Calculated properties

crystal & symmetry & system & method & remark & E_form [eV] \\
\hline
WMoSeTe3 & Pmm2, no. 25 & neutral Te vacancy defect (site 3 of 3), 24-atom cell, from the pure elements & optB88-vdW & doubtful: it includes the strain energy of another functional's geometry & 2.35 \\
BaSrPd2Ga2 & P-3m1 & neutral Ga vacancy, 24-atom cell, from the pure elements & r²SCAN+SOC & doubtful: it includes the strain energy of another functional's geometry & 1.15 \\
Sc4Rh2PdZn & R-3m, no. 166 & neutral Zn vacancy defect, 32-atom cell, from the pure elements & SevenNet-0 (machine-learned potential) & - & 0.99 \\
BaSrAg2Zn2 & P-3m1, no. 164 & neutral Ag vacancy defect, 24-atom cell, from the pure elements & r²SCAN+SOC & - & 0.80 \\
Sc4InGa3N8 & P3m1, no. 156 & neutral N vacancy defect (site 8 of 8), 48-atom cell, from the pure elements & GGA-PBEsol & - & 3.21 \\
CaAuZnGa2 & Imm2 & neutral Ga vacancy (5-fold site), 25-atom cell, from the pure elements & GGA-PBEsol & - & 1.31 \\
Ti2Pt9Ge & P4/mmm, no. 123 & neutral Pt vacancy defect (site 3 of 4), 24-atom cell, from the pure elements & HSE06 hybrid DFT & doubtful: it includes the strain energy of another functional's geometry & 2.21 \\
AlSeO4F & P-1, no. 2 & neutral F vacancy defect, 28-atom cell, from the pure elements & HSE06 hybrid DFT & doubtful: the cell, or its vacuum, may be too small for this result & 5.78 \\
Hf2TiRh2NiAl3 & Amm2, no. 38 & neutral Al vacancy defect (4-fold site), 27-atom cell, from the pure elements & r²SCAN+SOC & doubtful: it includes the strain energy of another functional's geometry & 3.03 \\
Bi3TeS2 & P-3m1, no. 164 & neutral S vacancy defect (6-fold site), 48-atom cell, from the pure elements & r²SCAN+D4 & - & 2.33 \\
BaB2SiSe6 & P1, no. 1 & neutral Se vacancy defect (site 4 of 6), 30-atom cell, from the pure elements & HSE06 hybrid DFT & doubtful: it includes the strain energy of another functional's geometry & 2.40 \\
TaMn2S6 & C2/m, no. 12 & neutral Mn vacancy defect, 27-atom cell, from the pure elements & HSE06 hybrid DFT & doubtful: it includes the strain energy of another functional's geometry & 3.30 \\
Ca2MgPt4Sn3 & P-4m2, no. 115 & neutral Sn on the Ca site, 30-atom cell, from the pure elements & GGA-PBEsol & - & 2.25 \\
IrGeP & Pmn21, no. 31 & neutral Ge vacancy defect, 24-atom cell, from the pure elements & GGA-PBEsol & - & 2.90 \\
In5GaSe3S3 & P1, no. 1 & neutral In self-interstitial, 36-atom cell, from the pure elements & rVV10 & - & 1.33 \\
SnSi5 & Cmc21 & neutral Li interstitial, 36-atom cell, Sn-rich & PET-OMat-S (machine-learned potential) & - & -0.40 \\